Q: What does ωB97M-V/SMD//B3LYP-D4 with no outer waters give for aqueous [WO(H2PO4)2(OH)2(H2O)] (distorted octahedral, singlet, ligand bound by 2 phosphoryl O, protonated at phosphoryl O ×4; ligand, in any protonation state: phosphate)?
A: The lowest Wiberg bond order from W to the ligand's phosphoryl O is 0.58, the highest Wiberg bond order from W to the ligand's phosphoryl O is 0.61, the Wiberg bond order between W and the oxo ligand is 1.88, the Wiberg bond index (WBI) between W and the hydroxo ligand is 0.93 and the Wiberg index of the tungsten–water bond is 0.18.